Simulation summary

DFT-PBE run on hexagonal ScAuGa (No. 186) finished: calculated density = 9.226 g/cm^3, nearest-neighbor distance averaged over all atoms = 2.707 Å, length of lattice vector a = 4.442 Å, unit-cell edge length c = 6.565 Å, average distance from the Ga site to its 10 nearest neighbors = 2.900 Å
WC run on VSSe, sheet finished: WF = 5.3 eV
DFT-PBE run on SnMoTe4, sheet finished: WF = 4.8 eV
DFT-PBEsol run on monoclinic In₂Ga₃Al₃N₈ (No. 6), +1% biaxial strain parallel to (100), zero out-of-plane strain finished: m_e* = 0.17 mₑ